Task: estimate the r2SCAN+rVV10 result for TiAl(101) in contact with WO3(−101).
Answer: interfacial spacing d 1.18 angstrom

Task: estimate the r2SCAN+rVV10 result for Pd(111) in contact with CaZrO3(001).
Answer: interfacial spacing d 1.91 angstrom

Q: What does r2SCAN+rVV10 give for Ni(111) in contact with rutile-structured TiO2(100)?
A: The interfacial spacing d is 1.61 angstrom.

Task: estimate the r2SCAN+rVV10 result for W(110) in contact with MgWO4(010).
Answer: interfacial spacing d 1.65 angstrom

Q: What does r2SCAN+rVV10 give for Sn(100) in contact with Si2N2O(010)?
A: The interfacial spacing d is 2.26 angstrom.

Q: What does r2SCAN+rVV10 give for Rh(111) in contact with PbF2(111)?
A: The interfacial spacing d is 2.22 angstrom.

Q: What does r2SCAN+rVV10 give for In(101) on Ti-ended Ti2AlC(0001) (211 MAX structure)?
A: The interfacial spacing d is 2.36 angstrom.

Task: estimate the r2SCAN+rVV10 result for Co(0001) in contact with KBr(110).
Answer: interfacial spacing d 2.60 angstrom